formula, space group, system, theory, remark, formation energy [eV]
ZrCs2Se3, Cmcm, "V(Zr)^{×}, 24-site supercell, all Δμ = 0 relative to the elemental phases", PBEsol, -, 6.60
Ti3Nb3Ge2Si, P31m, "neutral Nb-on-Ti antisite, 27-atom cell, from the pure elements", MS-B86bl, doubtful: it includes the strain energy of another functional's geometry, 0.74
Al4Pt3IrY2, P-4m2, "V(Al)^{×} (site 2 of 3), 40-site supercell, all Δμ = 0 relative to the elemental phases", HSE06, doubtful: it includes the strain energy of another functional's geometry, 2.46
TiMoSi2C4, P3m1, "neutral C-on-Si antisite (site 2 of 2), 32-atom cell, from the pure elements", r²SCAN, -, 4.46
ordered Mg0.125Zn0.875S0.875Te0.125, P1, "V(S)^{×} (site 5 of 7), 32-site supercell, all Δμ = 0 relative to the elemental phases", HSE06, -, 3.63
Li2BaSrSb2, P-3m1, "neutral Sr-on-Li antisite, 24-atom cell, from the pure elements", HSE06, doubtful: it includes the strain energy of another functional's geometry, 1.54
InCo4Se8, F-43m, "V(Co)^{×}, 26-site supercell, all Δμ = 0 relative to the elemental phases", PBEsol, -, 2.09
Lu2SrO4, Cmcm, "Lu(Sr)^{×}, 28-site supercell, all Δμ = 0 relative to the elemental phases", r2SCAN-L, doubtful: it includes the strain energy of another functional's geometry, 0.72